Calculated properties

At the r2SCAN level, Mn$_9$Al (#4) shows a crystallographic density D$_x$ of 6.09 g cm⁻³, an E$_{compound}$ − E$_{competing}$ phases of 13 meV per atom, an atomization energy per atom of 3.32 eV atom⁻¹ and a DOS(E$_F$) of 0.46 per eV per atom.
At the r²SCAN+rVV10 level, scheelite-type AgReO$_4$ shows a crystallographic density D$_x$ of 7.36 g cm⁻³, an E$_{compound}$ − E$_{competing}$ phases of -151 meV per atom and an atomization energy per atom of 5.19 eV atom⁻¹. As measured, it has a density of 7.05 g/cm³ (298 K).
According to r²SCAN+rVV10, CuTeCl (#6) has a crystallographic density D$_x$ of 4.97 g cm⁻³, an E$_{compound}$ − E$_{competing}$ phases of 63 meV per atom, an atomization energy per atom of 3.05 eV atom⁻¹ and a DOS(E$_F$) of 0.25 per eV per atom.
At the PBE level, AlSb (#166) shows a crystallographic density D$_x$ of 4.03 g cm⁻³, an E$_{compound}$ − E$_{competing}$ phases of 95 meV per atom and an atomization energy per atom of 3.14 eV atom⁻¹. As measured, AlSb (F-43m) has a density of 4.26 g/cm³ (300 K) and a cohesive energy of 3.52 eV per atom.
According to r²SCAN+U, Mn2WO5 (I41/amd) has a crystallographic density D$_x$ of 5.38 g cm⁻³ and an E$_{compound}$ − E$_{competing}$ phases of 143 meV per atom.
At the r²SCAN+U level, ZnVO$_3$ (#63) shows a crystallographic density D$_x$ of 3.92 g cm⁻³.
At the r2SCAN level, rhombohedral RbGeBr3 (R3m) shows a crystallographic density D$_x$ of 3.66 g cm⁻³, an E$_{compound}$ − E$_{competing}$ phases of 17 meV per atom and an atomization energy per atom of 2.91 eV atom⁻¹.
According to r2SCAN, CsGe (#15) has a crystallographic density D$_x$ of 4.17 g cm⁻³, an E$_{compound}$ − E$_{competing}$ phases of 10 meV per atom and an atomization energy per atom of 2.59 eV atom⁻¹. Experimentally, CsGe (cubic, P-43n) has a density of 4.28 g/cm³.
According to r2SCAN, EuAcO$_3$ (#62) has a crystallographic density D$_x$ of 8.48 g cm⁻³, an E$_{compound}$ − E$_{competing}$ phases of 21 meV per atom and an atomization energy per atom of 6.19 eV atom⁻¹.
At the r2SCAN level, KCdAlAs$_2$ (#119) shows a crystallographic density D$_x$ of 4.20 g cm⁻³, an E$_{compound}$ − E$_{competing}$ phases of 92 meV per atom and an atomization energy per atom of 2.74 eV atom⁻¹.
At the PBE level, La$_2$MgNiO$_6$ (#148) shows a crystallographic density D$_x$ of 6.47 g cm⁻³, an E$_{compound}$ − E$_{competing}$ phases of -44 meV per atom and an atomization energy per atom of 5.86 eV atom⁻¹.
According to r2SCAN, AuBe$_2$ (#227) has a crystallographic density D$_x$ of 10.86 g cm⁻³, an E$_{compound}$ − E$_{competing}$ phases of 9 meV per atom, an atomization energy per atom of 3.79 eV atom⁻¹ and a DOS(E$_F$) of 0.12 per eV per atom.
According to r²SCAN+rVV10, delafossite AgScO2 (R-3m) has a crystallographic density D$_x$ of 5.63 g cm⁻³, an E$_{compound}$ − E$_{competing}$ phases of -24 meV per atom and an atomization energy per atom of 5.80 eV atom⁻¹.
According to LDA, Ac$_2$HAsO$_2$ (#8) has a crystallographic density D$_x$ of 8.24 g cm⁻³.
At the r²SCAN+rVV10 level, LiSbS$_2$ (#15) shows a crystallographic density D$_x$ of 3.81 g cm⁻³, an E$_{compound}$ − E$_{competing}$ phases of 10 meV per atom and an atomization energy per atom of 3.43 eV atom⁻¹.
According to r²SCAN+rVV10, Cs$_2$Tl$_3$I$_7$ (#123) has a crystallographic density D$_x$ of 5.70 g cm⁻³, an E$_{compound}$ − E$_{competing}$ phases of 64 meV per atom and an atomization energy per atom of 2.48 eV atom⁻¹.
At the r2SCAN level, ZrFe$_2$Ir$_5$ (#139) shows a crystallographic density D$_x$ of 16.78 g cm⁻³, an E$_{compound}$ − E$_{competing}$ phases of 50 meV per atom, an atomization energy per atom of 6.78 eV atom⁻¹ and a DOS(E$_F$) of 0.39 per eV per atom.
According to r²SCAN+rVV10, CdAl$_2$Se$_4$ (#227) has a crystallographic density D$_x$ of 5.05 g cm⁻³ and an atomization energy per atom of 3.72 eV atom⁻¹. As measured, it has a density of 5.13 g/cm³ (spinel, high-pressure phase, made at 4.5 GPa and 400 C, X-ray density).
According to PBE, Fe$_3$Pt (#223) (NM calculation) has a crystallographic density D$_x$ of 12.60 g cm⁻³, an atomization energy per atom of 4.73 eV atom⁻¹ and a DOS(E$_F$) of 2.52 per eV per atom.
At the r2SCAN level, ThMgAg$_2$ (#225) shows a crystallographic density D$_x$ of 8.60 g cm⁻³, an E$_{compound}$ − E$_{competing}$ phases of 11 meV per atom, an atomization energy per atom of 3.50 eV atom⁻¹ and a DOS(E$_F$) of 0.47 per eV per atom.
According to r2SCAN, CaCoC (#131) (NM calculation) has a crystallographic density D$_x$ of 3.94 g cm⁻³, an atomization energy per atom of 4.60 eV atom⁻¹ and a DOS(E$_F$) of 0.94 per eV per atom.
According to r2SCAN, CoSnO$_3$ (#148) has a crystallographic density D$_x$ of 6.61 g cm⁻³, an E$_{compound}$ − E$_{competing}$ phases of 88 meV per atom and an atomization energy per atom of 4.81 eV atom⁻¹.
At the r2SCAN level, Cr$_2$MnFeP$_4$ (#9) shows a crystallographic density D$_x$ of 5.63 g cm⁻³, an atomization energy per atom of 4.05 eV atom⁻¹ and a DOS(E$_F$) of 0.385 per eV per atom.
According to r2SCAN, Cu$_2$PdF$_6$ (#14) has a crystallographic density D$_x$ of 5.25 g cm⁻³, an E$_{compound}$ − E$_{competing}$ phases of 22 meV per atom and an atomization energy per atom of 3.58 eV atom⁻¹.